a single W adatom on Ru(0001) with W in a quarter of its top layer / PBEsol (remark: the same calculation in r2SCAN+rVV10 missed its lab check on metal adatoms; the added element's arrangement is assumed) / energy change on adsorbing an isolated atom on the surface (negative if bound): -7.835 eV
Pd/Zr(0001) (single adatom) / r²SCAN+rVV10 (remark: this method missed its lab check on metal adatoms; the slab's magnetism may be an artefact) / energy change on adsorbing an isolated atom on the surface (negative if bound): -5.220 eV
one Mg adatom on O/TiN(111) (θ_O = 1 ML, O on the sites of the next N layer) / rev-vdW-DF2 (remark: the same calculation in r2SCAN+rVV10 missed its lab check on metal adatoms; an idealized termination) / energy change on adsorbing an isolated atom on the surface (negative if bound): -2.517 eV
isolated Re adatom on siloxane-terminated α-quartz SiO2(0001) / r²SCAN+rVV10 (remark: this method missed its lab check on metal adatoms; the adatom is metastable, as it's lower once it enters or rearranges the surface) / energy change on adsorbing an isolated atom on the surface (negative if bound): -0.162 eV
Ti/Cu(100) (single adatom, 1.5% biaxial compression) / PBEsol (remark: the same calculation in r2SCAN+rVV10 missed its lab check on metal adatoms) / energy change on adsorbing an isolated atom on the surface (negative if bound): -4.130 eV
a single Co adatom on Mo(110) under 1.5% of biaxial tension / r²SCAN+rVV10 (remark: this method missed its lab check on metal adatoms; functionals disagree on its spin) / energy change on adsorbing an isolated atom on the surface (negative if bound): -4.244 eV
Co/Cu(2 ML)/Rh(111) (single adatom, pseudomorphic film) / RPBE (remark: the same calculation in r2SCAN+rVV10 missed its lab check on metal adatoms; the program warned about an electronic state; the added element's arrangement is assumed) / energy change on adsorbing an isolated atom on the surface (negative if bound): -2.384 eV
Zn/W2N(001) (single adatom, clean surface, tetragonal β-Mo2N structure type) / rev-vdW-DF2 (remark: the same calculation in r2SCAN+rVV10 missed its lab check on metal adatoms; the surface is metastable, as it has a lower form) / energy change on adsorbing an isolated atom on the surface (negative if bound): -1.589 eV